Task: estimate the rVV10 result for the Al_Sn defect (site 4 of 4) in ordered SnS₁.₅Se₀.₂₅Te₀.₂₅ in P3m1 (substitution level 1/16) (remark: doubtful).
Answer: substitution energy -1.00 eV

Task: estimate the GGA-PBEsol result for the As_Si defect (5-fold site) in SrPdSi₃ in I4mm (substitution level 1/27).
Answer: substitution energy -0.18 eV

Task: estimate the r2SCAN+D3(BJ)-ATM result for Au substituting for Zn in Nb4ZnC2P in P-6m2 (1 in 4).
Answer: substitution energy -0.20 eV

Q: What does LDA give for the As_Te defect in ordered GeSe₀.₅Te₀.₅ in R3m (substitution level 1/7) (remark: doubtful: it relaxed to a cell whose proportions differ from the given one's by over 8%)?
A: The substitution energy is 0.60 eV.

Q: What does TM give for Zr substituting for Ta (site 1 of 2) in Bi4Ta2O11 in P-1 (1 in 4) (remark: doubtful: it includes the strain energy of another functional's geometry)?
A: The substitution energy is 0.24 eV.

Task: estimate the SevenNet-l3i5 (machine-learned potential) result for O substituting for N in Ca3GaN in Pm-3m (1 in 7).
Answer: substitution energy -4.00 eV

Task: estimate the revTPSS result for the Br_Se defect in Ga₂SSeTe in Cc (substitution level 1/6) (remark: doubtful: it includes the strain energy of another functional's geometry).
Answer: substitution energy 1.27 eV

Q: What does GGA-PBEsol give for the Fe_Co defect in Ba₂CoAgN in P4/mmm (substitution level 1/6) (remark: doubtful: the cells may differ in a second way, such as a distortion that only some of them made, so their differences needn't come from the stated change)?
A: The substitution energy is 0.32 eV.

Q: What does WC give for the Ta_Nb defect (3-fold site) in hexagonal perovskite Ba₅Nb₄O₁₅ (substitution level 1/4) (remark: doubtful: it includes the strain energy of another functional's geometry)?
A: The substitution energy is -0.43 eV.

Task: estimate the MS-PBEl result for the Nb_Ti defect in Ti₂TaCo₃ in P4/mmm (substitution level 1/8) (remark: doubtful: it includes the strain energy of another functional's geometry).
Answer: substitution energy 1.14 eV

Task: estimate the GGA-PBEsol result for the Sc_Ca defect in calcium monoaluminate in P2₁/m (substitution level 1/4).
Answer: substitution energy 1.73 eV

Q: What does r²SCAN give for the Ag_Pt defect (next to 8 Cu and 4 Pt) in Pt₅PdCu₆ in P2/m (substitution level 1/10) (remark: doubtful: it includes the strain energy of another functional's geometry)?
A: The substitution energy is 0.34 eV.